Calculated properties

rev-vdW-DF2 predicts that Si₃H₈* → SiH₃SiH₂SiH₂* + H* on Cl-precovered, Si-terminated NbSi₂(101̄2) (9.1 Cl/nm²) (1.53 nm² cell) (remark: this method missed its lab check on clean surfaces' barriers; the surface itself rearranges; the layer rearranges into a lower form than its reference; the layer rearranges into a higher form than its reference, and a lower one may exist; the layer has a lower arrangement that the search missed; the search may have missed a lower arrangement of the layer; may include a further rebuilding of the surface; the barrier may be far too high, as the top wasn't joined to the reactant; getting through the layer probably has a higher barrier; no saddle, as the path falls straight to the products; further bonds break past the saddle) has a proposed-path peak energy vs. separately adsorbed products of 1.38 eV.
rev-vdW-DF2 predicts that the decomposition of O₃* to O₂* + O* over Rh(211) in the presence of coadsorbed cyclopentadienyl (Cp) at 1.7 nm⁻² (1.78 nm² cell) (remark: this method missed its lab check on clean surfaces' barriers; it may split as it lands; the search may have missed a lower arrangement of the layer; no saddle was found on the path) has a proposed-path peak energy vs. separately adsorbed products of 2.86 eV.
r2SCAN+rVV10//rev-vdW-DF2 predicts that the Si₃H₈* → SiH₃SiH₂* + SiH₃* step on Si-terminated tetragonal-phase MoSi₂(112) at an F pre-coverage of 14.5 nm⁻² (1.24 nm² cell) (remark: the same calculation in rev-vdW-DF2 missed its lab check on clean surfaces' barriers; the surface itself rearranges; the layer rearranges into a higher form than its reference, and a lower one may exist; an adsorbed state may be short-lived; the layer has a lower arrangement that the search missed; counts from the reactant's rearranged layer; may include a further rebuilding of the surface; no saddle, and the path may rise further) has a proposed-path peak energy vs. separately adsorbed products of 2.25 eV.
optB88-vdW//rev-vdW-DF2 gives Si₂H₆* → 2 SiH₃* on Si-terminated CoSi₂(111) with 9.9 nm⁻² of preadsorbed Cl (1.12 nm² cell) (remark: the same calculation in rev-vdW-DF2 missed its lab check on clean surfaces' barriers; the surface itself rearranges; the layer rearranges into a lower form than its reference; an adsorbed state may be short-lived; the layer has a lower arrangement that the search missed; the layer rearranges into a higher form than its reference, and a lower one may exist; may include a further rebuilding of the surface; no saddle, and the path may rise further) a proposed-path peak energy vs. separately adsorbed products of 2.92 eV.
rev-vdW-DF2 predicts that SiH₂I₂* → SiHI₂* + H* over Si-terminated TaSi₂(101̄2) in the presence of 3.9 N(CH₃)₂ per nm² (1.53 nm² cell) (remark: this method missed its lab check on clean surfaces' barriers; the surface itself rearranges; the layer rearranges into a higher form than its reference, and a lower one may exist; the barrier may be far too high, as the top wasn't joined to the reactant; no saddle, as the path falls straight to the products) has a proposed-path peak energy vs. separately adsorbed products of 0.80 eV.